DFT results

We ran rigid-ion Morse (force field) on Ba3Zr2O7 [I4/mmm] and found that its B_0 is 131 GPa.
When GeSi7 [I-42m] (on the lattice of SnSi7) is calculated with GFN1-xTB (tight binding), the B_0 is 65 GPa.
When CsPbCl2Br [P4/mmm, #123] is calculated with DFT (PBE), the B_0 is 21 GPa.
We ran DFT (PBE) on AgZn [Pm-3m, #221] (fixed CuZn cell) and found that its B_0 is 256 GPa.
When MgCd2SnO4 [Amm2, #38] is calculated with MACE-MPA-0+D3(BJ) (machine-learned potential) (remark: doubtful: it relaxed to a cell whose proportions differ from the given one's by over 8%), the B_0 is 76 GPa.
We ran rigid-ion Morse (force field) on CoZn5O6 [Cm, #8] (remark: not the ground state) and found that its B_0 is 145 GPa.
When ZnSiS3 [R3c, #161] is calculated with PET-OMat-S (machine-learned potential), the B_0 is 83 GPa.
We ran SevenNet-l3i5 (machine-learned potential) on Sc2CF2 [P-3m1, #164] and found that its B_0 is 65 GPa.
We ran PET-OMat-S (machine-learned potential) on WTaNbMo3 [Cmm2, #35] and found that its B_0 is 234 GPa.
We ran MACE-MPA-0 (machine-learned potential) on HfSnSi2O8 [I-4m2, #119] and found that its B_0 is 205 GPa.
When CrMoC2 [P4/mmm, #123] (fixed CrTaC2 cell) is calculated with DFT (PBEsol), the B_0 is 246 GPa.
When Sn2CGe [P-4m2, #115] is calculated with r2SCAN meta-GGA, the B_0 is 80 GPa.
When Mg2STe [R3m] is calculated with PET-OMAD-S (machine-learned potential), the B_0 is 42 GPa.
When YPdIn [F-43m, #216] is calculated with DFT (PBE), the B_0 is 73 GPa.
We ran PET-OMAD-S (machine-learned potential) on PtInGa [F-43m, #216] and found that its B_0 is 105 GPa.
When Hg6SSe4Te [P3m1, #156] is calculated with Stillinger-Weber (force field), the B_0 is 51 GPa.
We ran MACE-MPA-0 (machine-learned potential) on HfTaN [Pmn21, #31] (ordered Pmn21 structure with 42% unlike-atom pairs) and found that its B_0 is 223 GPa.
When IrAl [Pm-3m, #221] (fixed NiAl cell) is calculated with rev-vdW-DF2, the B_0 is 417 GPa.
We ran MACE-MPA-0 (machine-learned potential) on L12 FeCu3 (remark: not the ground state) and found that its B_0 is 133 GPa.
When GaB5P6 [P31m, #157] is calculated with PET-OMat-S (machine-learned potential), the B_0 is 135 GPa.
When InGaAlSb3 [Pmm2, #25] is calculated with PET-OMat-S (machine-learned potential), the B_0 is 42 GPa.
We ran PET-OMat-S (machine-learned potential) on Pb3P2O8 [C2, #5] and found that its B_0 is 20 GPa. In the lab, Pb3P2O8 (trigonal high-pressure phase, R-3m) shows a bulk modulus of 43.93 GPa (298 K, fit to data at 1.8-6 GPa, extrapolated to zero pressure, compression).
We ran EAM (force field) on Ag3Au5 [I4/mmm] and found that its B_0 is 148 GPa.
We ran PET-MAD-S 1.6 (machine-learned potential) on WSiC2 [P3m1, #156] and found that its B_0 is 236 GPa.
We ran r2SCAN meta-GGA on W3Al [Pm-3n, #223] and found that its B_0 is 268 GPa.
When AgCu2Co [P-6m2, #187] is calculated with EAM (force field), the B_0 is 121 GPa.
When GeSi3 [P-4m2, #115] is calculated with DFT (PBE), the B_0 is 82 GPa.
We ran MACE-MPA-0 (machine-learned potential) on ErBi2O4Cl [P4/mmm, #123] and found that its B_0 is 69 GPa.
We ran PET-MAD-S 1.6 (machine-learned potential) on Nb8C3N5 [Pmmm, #47] and found that its B_0 is 261 GPa.
We ran DFT (PBEsol) on Na [Im-3m] and found that its B_0 is 8 GPa. Experiment gives Na (Im-3m) a bulk modulus of 6.3 GPa (bcc).
We ran SevenNet-l3i5 (machine-learned potential) on Pd [Fm-3m] and found that its B_0 is 166 GPa. Experiment gives it a bulk modulus of 180.8 GPa (300 K).
When CsPbClBr2 [P4/mmm, #123] is calculated with MACE-MPA-0+D3(BJ) (machine-learned potential), the B_0 is 22 GPa.